{"compound": "step from cyclo[C(CHCH₂)CHCHCHCHCH]* and O* (initial state) to cyclo[C(CHCH)CHCHCHCHCH]* and OH* (final state) on the Ru(0001) facet", "method": "rev-vdW-DF2", "length of the breaking C-H bond in the transition state [Å]": 1.46, "H-O bond length in the transition state (forming bond) [Å]": 1.28, "magnitude of the imaginary vibrational wavenumber at the saddle point, slab kept rigid [cm⁻¹]": 1616, "net Bader charge on the adsorbate in the activated complex [e]": -1.37, "zero-point energy contribution to the forward activation barrier [eV]": -0.16}